H loss from adsorbed SiHCl3 to give SiCl3* and H* on the Co/Si termination of CoSi(100) after preadsorption of 3.4 CO/nm², 1.17 nm² cell; RPBE//rev-vdW-DF2 (remark: an adsorbed state may be short-lived; an earlier saddle may be higher); Ea from the adsorbed reactant: 0.70 eV
Mo(PF3)6 adsorbed on Si-terminated tetragonal MoSi2(112) precovered with 3.6 CH3 per nm², 1.65 nm² cell; rev-vdW-DF2; longest molybdenum-phosphorus bond length in the adsorbate: 2.37 Å; longest fluorine-phosphorus bond length in the adsorbate: 1.58 Å
alpha-Al2O3, Si_Al–C_Al pair, in its lowest form at each charge; HSE06 (remark: the supercell may bias an open shell's anisotropy; not checked against measurements); defect level E(+1/0) − Ev, hydrostatic strain with ΔV/V₀ = -1.5%: 4.758 eV; defect level E(+1/0) − Ev, hydrostatic strain with ΔV/V₀ = +1.5%: 4.712 eV; (+1/0) charge transition level above the VBM at -2% biaxial strain in the (001) plane: 4.878 eV; ε(+1/0) − E_VBM under [100] uniaxial stress at -1% strain: 4.759 eV; ε(+1/0) − E_VBM under [100] uniaxial stress at +1% strain: 4.674 eV
the aqueous cleavage of the Si-Ge bond of SiH2(GeH3)-GeH3 (a cluster model of SiGe) by HF, 6 further explicit waters, etchant at 1 mol/L, associative path; LC-ωPBE-D3(BJ)/SMD//B3LYP-D4 (remark: this method missed its lab check; rough, as its top isn't a saddle; ωB97M-V's barriers for Ge and SiGe are far above those from measured etch rates); Δ‡G at 25 °C (greatest increase from the reactants or any preceding local minimum): 110.6 kJ/mol; per-bond log10 TST rate (rate in s⁻¹) for 1 M etchant at T = 25 °C: -6.6
V_O near the SiO2/Si(001) interface, model 3, 0.3 Å into the Si from interface 1; r2SCAN (remark: one site in one model; shallow levels aren't counted); q for all EF within the Si band gap: 0.00 e
t-Hf0.5Zr0.5O2 (101) slab in vacuum (P42/nmc, 6 cation layers), indexed on a 3.6 × 3.6 × 5.2 Å cell, Hf and Zr in alternate planes, 1×2 cell, bare, doped with 2 La for Hf and 1 O vacancy per 90 Å² cell, dopants in the middle layers; one-shot HSE06 on r2SCAN+rVV10 orbitals and geometries (remark: not checked against measurements; the doped film is only metastable); La solution energy with hexagonal La2O3 as reactant and monoclinic HfO2 as product: 0.008 eV per La
oxygen vacancy with incorporated hydrogen near the interface between amorphous La2O3 and the amorphous SiO2 beneath it, 0.5 Å into the amorphous La2O3 from interface 1; HISS (remark: one site in one model; the defect moves or rebonds away from this site; a lower state of another sort isn't counted; a lower structure may be missing; the passivant doesn't stay bonded at the defect; includes a wider rearrangement of the stack; an unsure charge correction; not checked against measurements); energy required to remove the H atom to a free neutral atom at fixed defect charge +2: 4.07 eV
bilayer of ZrSSe (S-Zr-Se from the bottom) in AbC AbC stacking, sites lettered from the bottom, anions in capitals; rev-vdW-DF2 with spin-orbit coupling (remark: not checked against measurements); valence band edge Ev at the zone centre relative to the vacuum above the top surface: -5.879 eV; contribution of layer 1 from the bottom to the valence band maximum: 36 %; contribution of layer 2 from the bottom to the valence band maximum: 64 %; conduction band edge at M with respect to the vacuum level above the slab: -5.427 eV; wavefunction weight on layer 1 from the bottom at the conduction band edge Ec: 58 %; wavefunction weight on layer 2 from the bottom at the conduction band edge Ec: 42 %